According to r2SCAN with semicore states, an O atom (bonded to 2 In and 1 Ga at 1.84 to 2.20 Å) in low-density a-InGaZnO4 (ρ = 4.75 g/cm³) (undefected host, quenched structure no. 7) (remark: such values missed their lab check; a learned potential made the glass) has a quadrupole coupling C_Q of ¹⁷O of 4.88 MHz. According to HSE06 ΔSCF on r2SCAN+rVV10 geometries, a Cl atom (in BClHO; bonded to B) of the adsorbed product of the step O-BCl2* + H2O → O-BCl(OH)* + HCl (earlier: BCl3 binds at O-H and loses Cl as HCl) on α-cristobalite SiO2(101) slab with single (Q3) silanols at a coverage of 4.9 nm⁻² (θ = 0.61 nm⁻²) (remark: not checked against measurements; the product may have lower forms) has a core-level Cl 2p3/2 binding-energy shift (relative to Cl bonded to B in gaseous BCl3) of -1.10 eV.